Calculated properties

| compound | case | functional | remark | result |
|---|---|---|---|---|
| amorphous In-Zn oxide (In:Zn = 2:1) | In atom (bonded to 5 O at 2.05 to 2.27 Å), defect-free, quenched sample 8 | r²SCAN | such values missed their lab check, which had only other elements; a learned potential made the glass | ¹¹⁵In NMR quadrupolar coupling parameter C_Q 182 MHz; EFG asymmetry parameter η 0.83 |
| a-In–Ga–Zn–O with cation ratio In:Ga:Zn = 3:1:1 | In atom (bonded to 5 O; 3.78 Å from the defect) at interstitial H (charge +1; as a hydroxyl; nearest metals Ga at 2.4 Å, In at 2.6 Å, In at 2.7 Å, Zn at 2.8 Å and In at 3.0 Å) | HSE06 on r²SCAN geometries | such values missed their lab check, which had only other elements; a learned potential made the glass | ¹¹⁵In NMR quadrupolar coupling parameter C_Q -344 MHz |